First-principles data

AM05 run on magnesium germanium nitride (space group R3m), +1% uniaxial strain along [0001] finished: strain-induced change in total energy = 1.106 meV atom⁻¹, stress along the uniaxial loading direction (positive for tension) = 2.678 GPa
GFN1-xTB (tight binding) run on Pd7Ti (space group I4/mmm), -1.2% biaxial strain in the (100) plane finished: strain-induced change in total energy = 1.748 meV atom⁻¹, average of the two in-plane principal stresses (tension taken as positive) = -1.540 GPa